formula & space group & system & method & remark & result \\
\hline
AuRb$_{2}$F & R$\bar{3}$m & - & GAM & - & effective mass of electrons 0.44 m_e \\
Zr$_{3}$Ag & I4/mmm & - & HSE06 & - & theoretical energy gap 0.00 eV \\
In3Ga3S3Te2Se & P31m & - & HSE06+D3(BJ) & - & theoretical energy gap 0.93 eV \\
Mg2InN & P63/mmc & - & r2SCAN+D3(BJ) & - & density of states N(E) averaged over approximately E$_{F}$ ± 0.2 eV 0.252 states/eV per atom \\
HgCdSeTe & P3m1 & - & PET-OMat-S (machine-learned potential) & - & Voigt–Reuss–Hill shear modulus 13.65 GPa; Hill Young's modulus E$_{H}$ 36.51 GPa; elastic stiffness constant C$_{11}$ 56.23 GPa; elastic stiffness constant C$_{12}$ 30.76 GPa; elastic stiffness constant C$_{13}$ 24.26 GPa; elastic stiffness constant C$_{33}$ 64.79 GPa \\
ZrV4Hf & F-43m & on the lattice of ZrV4W & HSE06 & - & density of states N(E) averaged over approximately E$_{F}$ ± 0.2 eV 1.330 states/eV per atom \\
AlLiRb$_{2}$F$_{6}$ & P$\bar{3}$m1 & -3% isotropic strain within the (11$\bar{2}$0) plane & PET-MAD-S 1.6 (machine-learned potential) & - & lowest Γ-point phonon frequency excluding acoustic modes (imaginary reported as negative) 67.24 cm⁻¹ \\
Sc4As3S & Cmmm & -1% biaxial strain in the (001) plane & PET-MAD-S 1.6 (machine-learned potential) & - & average volume per atom 19.6 Å^3/atom \\
Al$_{3}$AgTi$_{2}$ & Cmmm & +0.75% isotropic strain within the (010) plane & EAM (force field) & doubtful: it relaxed to a cell whose proportions differ from the given one's by over 8% & energy difference ΔE with respect to the unstrained lattice 0.252 meV atom⁻¹; average in-plane stress (tensile positive) 0.309 GPa \\
InHg$_{2}$KSe$_{4}$ & I222 & - & r2SCAN & - & unit cell dimension a 6.962 Å; lattice constant b 8.226 Å; c-axis lattice parameter 8.792 Å; mass density 5.745 g cm⁻³; nearest-neighbor distance averaged over all atoms 2.636 Å \\
CuC$_{2}$N$_{2}$S$_{2}$ & C2/m & - & LDA & doubtful: it includes the strain energy of another functional's geometry & ΔH$_{f}$ 0.26 eV atom⁻¹ \\
CsNCO & R3m & - & PBEsol & - & bulk modulus 14 GPa \\